Simulation summary

IrPt2CuAl8 (space group C222), neutral platinum vacancy (next to 8 Al and 2 Cu), 36-atom cell
functional: DFT-r2SCAN
electronic DOS in a window of about ±0.4 eV centered on the Fermi energy: 0.379 states/eV per atom

TaCuGa2 (space group P4/mmm), cadmium substituting for gallium, 1 in 16
functional: DFT-HSE06
electronic DOS in a window of about ±0.4 eV centered on the Fermi energy: 0.179 states/eV per atom